According to r2SCAN, Ag₃Cu₃Pt₂ in Fmmm has an E_f of 0.00 eV atom⁻¹.

At the LAK level, Sb₃Ti₂Zn in P4̄m2 shows an E_f of -0.24 eV atom⁻¹.

At the PET-MAD-S 1.6 (machine-learned potential) level, Mg2Zn3S2Te3 in R3m shows an E_f of -0.92 eV atom⁻¹.

According to rVV10, Mg2Sc2Au2AgZn in P-4m2 has an E_f of -0.54 eV atom⁻¹.